{"formula": "tetragonal K2NaBiF6 (potassium sodium bismuth fluoride)", "sg": "P4/mmm", "xc": "PBEsol", "lowest Γ-point phonon frequency excluding acoustic modes (imaginary reported as negative) [1/cm]": -85.60}
{"formula": "tetragonal ordered Cs0.5Rb0.5F", "sg": "P4/mmm", "xc": "SevenNet-l3i5+D3(BJ) (machine-learned potential)", "lowest Γ-point phonon frequency excluding acoustic modes (imaginary reported as negative) [1/cm]": -35.60}
{"formula": "rhombohedral AlBPSb", "sg": "R3m", "xc": "PBE", "lowest Γ-point phonon frequency excluding acoustic modes (imaginary reported as negative) [1/cm]": 99.39, "mean electronic dielectric constant ε∞": 10.64, "mean long-wavelength refractive index": 3.262}
{"formula": "BiSbSeTe2", "sg": "Pm", "xc": "PET-OMAD-S+D3(BJ) (machine-learned potential)", "lowest Γ-point phonon frequency excluding acoustic modes (imaginary reported as negative) [1/cm]": 37.99}